DFT results

formula; theory; result
*C2H5 + *O → *CH3CH + *OH on Ru(10-15); rev-vdW-DF2; "carbon-hydrogen distance in the activated complex (bond being broken) 1.39 Å; r(H···O) of the newly forming bond in the transition structure 1.33 Å; magnitude of the imaginary frequency at the transition state in the rigid-slab approximation 1439 1/cm; q_Bader(ads) at the TS -1.02 e; ΔZPE‡ (forward) -0.14 eV"
surface reaction cyclo[CCHCH2CHCHCHCH2CH](ads) → cyclo[CCCH2CHCHCHCH2CH](ads) + H(ads) on Rh(111); rev-vdW-DF2; "carbon-hydrogen distance in the activated complex (bond being broken) 1.57 Å; magnitude of the imaginary frequency at the transition state in the rigid-slab approximation 815 1/cm; q_Bader(ads) at the TS -0.39 e; ΔZPE‡ (forward) -0.13 eV"